First-principles data

Crystal; Space group; Case; Functional; Remark; Result; experiment
Mn₂Cu₃; C2/m, #12; -; DFT-PBEsol; -; shortest distance between two atoms 2.530 Å; -
AlI₃O₉; P6₃, #173; -; DFT-PBE; doubtful; energy of formation -0.87 eV/atom; -
CdZn₄S₅; R3m, #160; (112̄0) surface plane, 7.7 Å film; DFT-PBEsol; -; surface energy 0.43 J/m2; -
SiSn; Fm3̄m, #225; -; DFT-PBE; -; volume 22.6 Å³/atom; -
fcc cobalt metal; -; (111) surface plane, 6.0 Å film; PET-OMat-S (machine-learned potential); -; surface energy 2.10 J/m2; Co (Fm-3m): mean surface energy = 1.95 J/m² (solid-vapour, near melting point)
In₂MoO₆; P4₂/mnm, #136; (001) surface plane, 4.8 Å film; DFT-r2SCAN; -; surface energy 1.60 J/m2; -
ScGaO₃; C2/m, #12; (100) surface plane, 6.3 Å film; DFT-PBEsol; -; surface energy 0.57 J/m2; -
Cu₂AlN₂I; I4̄m2, #119; (100) surface plane, 7.6 Å film; DFT-PBEsol; -; density of states within about 0.2 eV of the Fermi level 0.649 states/eV per atom; -